{"formula": "V₂O₅", "sg": "Cc, #9", "case": "neutral interstitial He, 28-atom cell", "observed": "undoped V2O5 (Pmmn): band gap = 2.34 eV", "xc": "DD-RSH-CAM", "remark": "doubtful: the cells may differ in a second way, such as a distortion that only some of them made, so their differences needn't come from the stated change", "calculated widest band gap in the vicinity of the Fermi level [eV]": 4.435, "calculated ε(lowest unoccupied) − ε(highest occupied) [eV]": 4.435}
{"formula": "Sc₃Ir₂Co", "sg": "P3̄m1, #164", "xc": "GGA-PBEsol", "density of electronic states g(E) within roughly 0.4 eV on either side of the Fermi level [states/eV per atom]": 0.371, "spin polarization near E_F [%]": 13.23, "max. atomic spin moment m_s [μB]": 0.412}
{"formula": "Sc₅AlN₆", "sg": "Cmmm, #65", "case": "neutral interstitial Li, 24-atom cell", "xc": "r²SCAN", "largest host-atom relaxation distance [Å]": 0.444}
{"formula": "Li₂InSbSe₄", "sg": "I4̄m2, #119", "xc": "MACE-MPA-0 (machine-learned potential)", "volume per atom [A^3/atom]": 22.7}
{"formula": "NbReS₄", "sg": "P1̄, #2", "xc": "LDA", "density of electronic states g(E) within roughly 0.4 eV on either side of the Fermi level [states/eV per atom]": 0.377}
{"formula": "Rb₂In₂As₂O (010)", "sg": "C2/m, #12", "case": "8.6 Å film", "xc": "HSE", "calculated E_g (direct) [eV]": 1.417}
{"formula": "Ba₂Nb₂O₇", "sg": "P2₁, #4", "case": "Na substituting for Ba (12-fold site), 1 in 8", "xc": "HSE", "calculated widest band gap in the vicinity of the Fermi level [eV]": 3.694, "calculated ε(lowest unoccupied) − ε(highest occupied) [eV]": 0.000, "total spin magnetic moment of the cell [μB]": 1, "max. atomic spin moment m_s [μB]": 0.100}
{"formula": "RaIrPtSe₄O₂", "sg": "C2, #5", "xc": "mBEEF", "density of electronic states g(E) within roughly 0.4 eV on either side of the Fermi level [states/eV per atom]": 0.677}
{"formula": "ordered Sn₀.₆Ge₀.₄", "sg": "R3m, #160", "xc": "vdW-DF2", "remark": "doubtful: it includes the strain energy of another functional's geometry", "E_form [eV/atom]": 0.11}
{"formula": "Ca₄Au₃Sb", "sg": "I4/mmm, #139", "case": "Ag substituting for Au (14-fold site), 1 in 12", "xc": "r²SCAN", "density of electronic states g(E) within roughly 0.4 eV on either side of the Fermi level [states/eV per atom]": 0.431}
{"formula": "MgCd₂Se₂Te", "sg": "P3m1, #156", "case": "neutral interstitial H, 24-atom cell, from the pure elements", "xc": "SOGGA", "E_f [eV]": 1.77}
{"formula": "Cr₂Hf₂C₃", "sg": "P1̄, #2", "case": "Mo substituting for Cr, 1 in 10", "xc": "GGA-PBEsol", "substitution energy [eV]": 0.19}
{"formula": "Ta₄Ti₂SnPb", "sg": "C2, #5", "xc": "LDA", "density of electronic states g(E) within roughly 0.4 eV on either side of the Fermi level [states/eV per atom]": 1.160}
{"formula": "CaHfO3", "sg": "R-3", "case": "(11-20) surface, 8.3 Å film", "xc": "HISS", "valence band maximum below the vacuum level [eV]": 7.70}
{"formula": "CsAsF₄ (100)", "sg": "C2, #5", "case": "19.0 Å film", "xc": "r²SCAN-L", "remark": "doubtful: it includes the strain energy of another functional's geometry", "specific surface energy [J/m^2]": 0.10}
{"formula": "Ge2Sb4STe7", "sg": "Cm", "case": "neutral Sb-on-Ge antisite (6-fold site), 42-atom cell", "xc": "HSE", "calculated ε(lowest unoccupied) − ε(highest occupied) [eV]": 0.000}
{"formula": "Mo₂CoNiSi₂", "sg": "R3m, #160", "xc": "r²SCAN+rVV10", "density of electronic states g(E) within roughly 0.2 eV on either side of the Fermi level [states/eV per atom]": 0.928}
{"formula": "ScTi₂PtN (100)", "sg": "I4/mcm, #140", "case": "11.4 Å film", "xc": "r²SCAN", "vacuum work function [eV]": 3.08}
{"formula": "Ti6WIr5", "sg": "Cmmm", "xc": "GGA-PBEsol", "elastic-constant Debye temperature T_D [K]": 332.6}
{"formula": "Yb2SnGe2", "sg": "P4/mbm", "xc": "GGA-PBEsol", "remark": "doubtful: two programs disagree under PBEsol", "density of electronic states g(E) within roughly 0.4 eV on either side of the Fermi level [states/eV per atom]": 4.113}
{"formula": "Zn₂Cr₃AlSe₈", "sg": "R3̄m, #166", "case": "neutral vacancy on the Se sublattice (next to 1 Al, 2 Cr and 1 Zn), 28-atom cell, from the pure elements", "xc": "SOGGA", "remark": "doubtful: it includes the strain energy of another functional's geometry", "E_f [eV]": 3.09}
{"formula": "Ca₂Cu₄PtGe₃", "sg": "C222, #21", "case": "As substituting for Ge (4-fold site), 1 in 9", "xc": "GGA-PBEsol", "density of electronic states g(E) within roughly 0.4 eV on either side of the Fermi level [states/eV per atom]": 0.394}
{"formula": "Pt8Ni", "sg": "I4/mmm", "xc": "r²SCAN", "calculated band gap [eV]": 0.00}
{"formula": "S", "sg": "P212121", "case": "neutral S vacancy (site 2 of 4), 32-atom cell", "observed": "undoped S (Fddd): band gap = 2.65 eV (298 K)", "xc": "HSE06+D3(BJ)", "calculated widest band gap in the vicinity of the Fermi level [eV]": 2.821, "calculated ε(lowest unoccupied) − ε(highest occupied) [eV]": 2.821}
{"formula": "WSnS₂Te₂", "sg": "Cm, #8", "xc": "rVV10", "K_0 [GPa]": 26}
{"formula": "Sc₂Pd₃Al", "sg": "P3̄m1, #164", "case": "neutral Al-on-Pd antisite defect (next to 1 Al, 6 Pd and 7 Sc), 48-atom cell, from the pure elements", "xc": "HSE", "remark": "doubtful: it includes the strain energy of another functional's geometry", "E_f [eV]": 1.11}
{"formula": "Ti3CrN4", "sg": "Pmmm", "xc": "r²SCAN", "density of electronic states g(E) within roughly 0.4 eV on either side of the Fermi level [states/eV per atom]": 0.405, "spin polarization near E_F [%]": 5.09, "max. atomic spin moment m_s [μB]": 2.365}
{"formula": "Rb₂CaZnF₆", "sg": "Fm3̄m, #225", "xc": "r²SCAN", "lattice parameter a [Å]": 8.539}
{"formula": "Zn4STe3", "sg": "I-42m", "case": "(100) surface, 14.7 Å film", "xc": "r²SCAN", "valence band maximum below the vacuum level [eV]": 4.86}
{"formula": "ZrSnPtS₆", "sg": "Cm, #8", "case": "two-dimensional crystal, 2 layers", "xc": "MS-B86bl", "conduction band minimum below the vacuum level [eV]": 4.89}
{"formula": "Ir5Co", "sg": "P-62m", "case": "(10-10) surface, 16.1 Å film", "xc": "rMS-RPBEl", "remark": "not the ground state", "vacuum work function [eV]": 4.86}
{"formula": "MgZn7O8", "sg": "C2/m", "case": "neutral O interstitial, 48-atom cell", "xc": "LDA", "calculated widest band gap in the vicinity of the Fermi level [eV]": 1.286, "calculated ε(lowest unoccupied) − ε(highest occupied) [eV]": 1.286}